At the r2SCAN level, a (10-11)-oriented surface of La4InGa2 intermetallic (#166) (film thickness 13.4 Å) shows a DOS within ~0.2 eV of EF of 0.779 states/eV per atom.

According to PBEsol+DMFT, rutile VO2 has a largest screened d-shell local moment in the paramagnetic phase of 0.648 Bohr magnetons and a largest equal-time local magnetic moment of any d shell of 1.573 Bohr magnetons.

At the r2SCAN+rVV10 level, the Cr_V defect in barium vanadium phosphide BaV2P2 (#139) (1/10 substitution) shows a substitution energy E_sub of 0.84 eV.

At the r2SCAN level, the P_i[0] defect in zirconium copper phosphide Zr2Cu2P3 (#2) (28-site supercell) shows a DOS within ~0.4 eV of EF of 0.325 states/eV per atom.

According to r2SCAN+rVV10, the Cd_Sc defect in lithium scandium manganese sulfide Li2ScMnS4 (#10) (1/4 substitution) (remark: doubtful: it includes the strain energy of another functional's geometry) has a substitution energy E_sub of 4.81 eV.

According to optB88-vdW, the Cd_Al defect (next to 6 Al, 2 Pt and 6 Rh) in Rh5PtAl6 intermetallic (#12) (1/18 substitution) (remark: doubtful: it includes the strain energy of another functional's geometry) has a substitution energy E_sub of 2.03 eV.

At the r2SCAN+D3(BJ) level, a sheet of YClBr2 (C2/m) (2 layers) shows an electron affinity (EA) of 3.36 eV.

At the HSE06 level, the magnesium carbide Mg2C3 (#12) shows a calculated energy band gap of 2.35 eV.

At the HISS level, NaHgPS4 (I-4) shows a CBM effective mass of 0.44 m0.

According to r2SCAN, the C_N defect in yttrium tin nitride Y2SnN (#194) (1/8 substitution) has a cell parameter a of 3.558 angstrom, a unit-cell parameter c of 15.31 angstrom, a ⟨dNN⟩ (dopant site, 6-fold coordination) of 2.455 angstrom and a volumetric strain based on volume per atom of 0.891 %.

At the PET-OMat-S (machine-learned potential) level, ordered ZrIn0.5Al0.5 (#119) (remark: without LO-TO splitting) shows a maximum zone-center phonon frequency (no LO-TO splitting) of 259 cm^-1.

At the r2SCAN level, a (100)-oriented surface of SrZn2InGa intermetallic (#107) (film thickness 8.8 Å) shows a calculated energy band gap of 0.00 eV.

At the PBEsol level, the Fe_Hf[0] defect (site 1 of 2) in Hf3FePt12 intermetallic (#123) (32-site supercell) shows a DOS within ~0.4 eV of EF of 0.671 states/eV per atom, a spin polarization around the Fermi energy of -33.26 %, a total spin moment ms of the cell of 14.24 Bohr magnetons and a maximum site-projected spin moment of 3.471 Bohr magnetons.

At the vdW-DF level, a (110)-oriented slab of GaSnBi intermetallic (t ≈ 12 Å, outermost Ga atoms replaced with In) shows a DOS within ~0.2 eV of EF of 0.475 states/eV per atom.

According to r2SCAN, the (110) surface of Heusler MnRu2Ga (Fm-3m) (8.4 Å film) (remark: not the ground state; doubtful) has an average nearest-neighbor distance of 2.543 angstrom, a z_max − z_min of the slab's atomic positions of 6.724 angstrom and a shortest interatomic distance of 2.485 angstrom.

At the PET-MAD-S 1.6 (machine-learned potential) level, ordered Sr2Si0.5Ge0.5F8 (#12) shows a formation energy per atom of -3.75 eV atom⁻¹.